Q: What does PET-OMat-S (machine-learned potential) give for a vanadium-for-zirconium substitution (site 1 of 2) in rhombohedral B$_{2}$Co$_{3}$Zr (R$\bar{3}$m) (1 out of 6)?
A: The energy of substitution is 1.2 eV.

Task: estimate the LDA result for a tin-for-indium substitution (site 8 of 8) in triclinic GaIn$_{4}$Mg$_{2}$ (P1) (1 out of 16) (remark: doubtful: it includes the strain energy of another functional's geometry).
Answer: energy of substitution 0.0 eV